DFT results

O vacancy with added F near the amorphous SiO₂/amorphous InGaZnO₄ interface (model 2), z = 0.5 Å into amorphous SiO₂, with z = 0 at interface 2 by HISS (remark: one site in one model; includes a wider rearrangement of the stack; not checked against measurements) → passivation reaction energy at the midgap Fermi level of amorphous InGaZnO₄, chemical potential set by F₂ molecules (negative if exothermic) -4.35 eV, reaction energy of passivation by HF with release of 1/2 H₂, Fermi level at midgap of amorphous InGaZnO₄ (negative = exothermic) -1.31 eV
oxygen vacancy with incorporated fluorine near the interface between amorphous Al₂O₃ and the amorphous InGaZnO₄ beneath it, z = 2.5 Å into amorphous InGaZnO₄, with z = 0 at interface 2 by r2SCAN (remark: one site in one model; a nearby site is lower; a lower state of another sort isn't counted; a lower structure may be missing; not checked against measurements) → passivation reaction energy at the midgap Fermi level of amorphous InGaZnO₄, chemical potential set by F₂ molecules (negative if exothermic) -3.79 eV, reaction energy of passivation by HF with release of 1/2 H₂, Fermi level at midgap of amorphous InGaZnO₄ (negative = exothermic) -0.97 eV
oxygen vacancy with incorporated fluorine near the interface between amorphous Al₂O₃ and the amorphous In₃GaZn₂O₈ beneath it, z = 6.7 Å into amorphous In₃GaZn₂O₈, with z = 0 at interface 2 by HSE06 (remark: one site in one model; the defect moves or rebonds away from this site; a lower structure may be missing; not checked against measurements) → passivation reaction energy at the midgap Fermi level of amorphous In₃GaZn₂O₈, chemical potential set by F₂ molecules (negative if exothermic) -1.43 eV, reaction energy of passivation by HF with release of 1/2 H₂, Fermi level at midgap of amorphous In₃GaZn₂O₈ (negative = exothermic) 1.47 eV
a regular Si-Si bond with added 2 F near the interface of SiO2 on Si(001), 0.2 Å into the amorphous SiO2 from interface 2 by HSE06 (remark: one site in one model; not checked against measurements) → passivation energy relative to F₂ molecules (negative if exothermic) with the Fermi level at Si midgap -7.27 eV, passivation reaction energy (negative if exothermic) from 2 HF, releasing H2 (Fermi level at mid-gap of Si) -1.46 eV